[HSE06//r²SCAN+rVV10] Si(110) with a full top-site H termination (one H per top Si atom) after adsorbing 3.2 HCl per nm², removal of one surface atom as SiCl2(g), 1.25 nm² cell (remark: not checked against measurements; a rebuilt layer, which a real surface needn't reach; an upper bound): E_rem, lowest value among the sites found, any ligands sourced from the surface = 1.34 eV